Calculated properties

compound  functional  remark  result
K0.5Ag0.5SbO3/KTaO3 on SrTiO3(001)  a dielectric-dependent hybrid+SOC  -  valence band step from KTaO3 to K0.5Ag0.5SbO3 0.696 eV; calculated band gap E_g of K0.5Ag0.5SbO3 1.16 eV; calculated band gap E_g of KTaO3 3.85 eV
junction between GaAs0.875P0.125 and Ge0.9375Sn0.0625 on a (110) Ge substrate  HSE06+SOC  -  valence band step from Ge0.9375Sn0.0625 to GaAs0.875P0.125 -0.763 eV; calculated band gap E_g of GaAs0.875P0.125 1.39 eV; calculated band gap E_g of Ge0.9375Sn0.0625 0.482 eV
KTa0.25Sb0.75O3/KTa0.75Sb0.25O3 on KTa0.75Sb0.25O3(001)  a dielectric-dependent hybrid+SOC  -  valence band step from KTa0.75Sb0.25O3 to KTa0.25Sb0.75O3 -0.106 eV; calculated band gap E_g of KTa0.25Sb0.75O3 3.03 eV; calculated band gap E_g of KTa0.75Sb0.25O3 4.12 eV
junction between β-Al0.75In0.25GaO3 and β-Al0.5In0.25Ga1.25O3 on a (−201) β-Ga2O3 substrate  a dielectric-dependent hybrid+SOC  this method failed a lab check: barrier for holes  valence band step from β-Al0.5In0.25Ga1.25O3 to β-Al0.75In0.25GaO3 -0.103 eV
junction between CaSnO3 and LaAl0.5Sc0.5O3 on a (001) BaTiO3 substrate  a dielectric-dependent hybrid+SOC  -  valence band step from LaAl0.5Sc0.5O3 to CaSnO3 -0.789 eV; calculated band gap E_g of CaSnO3 4.80 eV; calculated band gap E_g of LaAl0.5Sc0.5O3 6.23 eV
junction between Ba0.5Ca0.5ZrO3 and La0.5Bi0.5In0.5Y0.5O3 on a (001) Ba0.5Ca0.5ZrO3 substrate  a dielectric-dependent hybrid+SOC  -  valence band step from La0.5Bi0.5In0.5Y0.5O3 to Ba0.5Ca0.5ZrO3 -1.17 eV; calculated band gap E_g of Ba0.5Ca0.5ZrO3 5.56 eV; calculated band gap E_g of La0.5Bi0.5In0.5Y0.5O3 4.20 eV
junction between Al0.1875Ga0.8125N and Al0.8125Ga0.1875N on a (0001) Al0.1875Ga0.8125N substrate  HSE06+SOC  this method failed a lab check: barrier for holes  valence band step from Al0.8125Ga0.1875N to Al0.1875Ga0.8125N 0.348 eV
junction between β-Al0.25In0.25Ga1.5O3 and β-Al0.25Ga1.75O3 on a (−201) β-Al0.5In0.25Ga1.25O3 substrate  a dielectric-dependent hybrid+SOC  this method failed a lab check: barrier for holes  valence band step from β-Al0.25Ga1.75O3 to β-Al0.25In0.25Ga1.5O3 0.0927 eV
junction between GaSb and In0.625Al0.1875Ga0.1875As0.5Sb0.5 on a (001) GaSb substrate  HSE06+SOC  -  valence band step from In0.625Al0.1875Ga0.1875As0.5Sb0.5 to GaSb 0.300 eV; calculated band gap E_g of GaSb 0.589 eV
junction between CaZrO3 and La0.5Y0.5Sc0.5Lu0.5O3 on a (001) PrScO3 substrate  a dielectric-dependent hybrid+SOC  -  valence band step from La0.5Y0.5Sc0.5Lu0.5O3 to CaZrO3 -0.788 eV; calculated band gap E_g of CaZrO3 6.12 eV; calculated band gap E_g of La0.5Y0.5Sc0.5Lu0.5O3 6.49 eV
junction between Al0.1875Ga0.8125N and In0.0625Al0.1875Ga0.75N on a (0001) Al0.1875Ga0.8125N substrate  HSE06+SOC  this method failed a lab check: barrier for holes  valence band step from In0.0625Al0.1875Ga0.75N to Al0.1875Ga0.8125N -0.0892 eV
junction between ZnO and Mg0.375Cd0.25Zn0.375O on a (10−10) ZnO substrate  HSE06+SOC  this method failed a lab check: barrier for holes  valence band step from Mg0.375Cd0.25Zn0.375O to ZnO 0.357 eV
junction between β-Al0.5Ga1.5O3 and β-AlIn0.25Ga0.75O3 on a (001) β-AlIn0.25Ga0.75O3 substrate  a dielectric-dependent hybrid+SOC  this method failed a lab check: barrier for holes  valence band step from β-AlIn0.25Ga0.75O3 to β-Al0.5Ga1.5O3 0.129 eV
junction between In0.4375Al0.4375Ga0.125As0.5P0.125Sb0.375 and Hg0.25Zn0.5625Cd0.1875S0.375Te0.625 on a (110) InP substrate  HSE06+SOC  -  valence band step from Hg0.25Zn0.5625Cd0.1875S0.375Te0.625 to In0.4375Al0.4375Ga0.125As0.5P0.125Sb0.375 0.357 eV; calculated band gap E_g of In0.4375Al0.4375Ga0.125As0.5P0.125Sb0.375 1.11 eV; calculated band gap E_g of Hg0.25Zn0.5625Cd0.1875S0.375Te0.625 1.19 eV
In0.5Ga0.5As/In0.3125Ga0.6875As on In0.375Al0.625As(001)  HSE06+SOC  -  valence band step from In0.3125Ga0.6875As to In0.5Ga0.5As 0.00230 eV; calculated band gap E_g of In0.5Ga0.5As 0.703 eV; calculated band gap E_g of In0.3125Ga0.6875As 0.719 eV
junction between SrZrO3 and PbZr0.75Ti0.25O3 on a (001) CaZrO3 substrate  a dielectric-dependent hybrid+SOC  -  valence band step from PbZr0.75Ti0.25O3 to SrZrO3 -1.39 eV; calculated band gap E_g of SrZrO3 5.87 eV; calculated band gap E_g of PbZr0.75Ti0.25O3 2.98 eV
junction between β-Al0.75Ga1.25O3 and β-Al1.25In0.5Ga0.25O3 on a (001) β-Ga2O3 substrate  a dielectric-dependent hybrid+SOC  this method failed a lab check: barrier for holes  valence band step from β-Al1.25In0.5Ga0.25O3 to β-Al0.75Ga1.25O3 0.0339 eV
junction between Ge and GaAs0.3125P0.4375Sb0.25 on a (110) Ge substrate  HSE06+SOC  -  valence band step from GaAs0.3125P0.4375Sb0.25 to Ge 0.412 eV; calculated band gap E_g of Ge 0.716 eV; calculated band gap E_g of GaAs0.3125P0.4375Sb0.25 1.41 eV
junction between β-Ga2O3 and β-In0.25Ga1.75O3 on a (010) β-Ga2O3 substrate  a dielectric-dependent hybrid+SOC  this method failed a lab check: barrier for holes  valence band step from β-In0.25Ga1.75O3 to β-Ga2O3 0.0427 eV
junction between Mg0.1875Zn0.8125O and Mg0.0625Cd0.125Zn0.8125O on a (0001) GaN substrate  HSE06+SOC  this method failed a lab check: barrier for holes  valence band step from Mg0.0625Cd0.125Zn0.8125O to Mg0.1875Zn0.8125O -0.163 eV
Cd0.4375Mg0.5625S0.5625Te0.4375/GaSb on InAs(110)  HSE06+SOC  -  valence band step from GaSb to Cd0.4375Mg0.5625S0.5625Te0.4375 -1.57 eV; calculated band gap E_g of Cd0.4375Mg0.5625S0.5625Te0.4375 2.09 eV; calculated band gap E_g of GaSb 0.619 eV
junction between β-Al1.25In0.5Ga0.25O3 and β-Al1.5In0.5O3 on a (−201) β-Ga2O3 substrate  a dielectric-dependent hybrid+SOC  this method failed a lab check: barrier for holes  valence band step from β-Al1.5In0.5O3 to β-Al1.25In0.5Ga0.25O3 0.142 eV
PbHfO3/LaSc0.25Y0.75O3 on BaSnO3(001)  a dielectric-dependent hybrid+SOC  -  valence band step from LaSc0.25Y0.75O3 to PbHfO3 0.732 eV; calculated band gap E_g of PbHfO3 3.33 eV; calculated band gap E_g of LaSc0.25Y0.75O3 6.69 eV
junction between PbHf0.75Sn0.25O3 and LaAl0.25Y0.75O3 on a (001) LaScO3 substrate  a dielectric-dependent hybrid+SOC  -  valence band step from LaAl0.25Y0.75O3 to PbHf0.75Sn0.25O3 0.309 eV; calculated band gap E_g of PbHf0.75Sn0.25O3 3.54 eV; calculated band gap E_g of LaAl0.25Y0.75O3 6.65 eV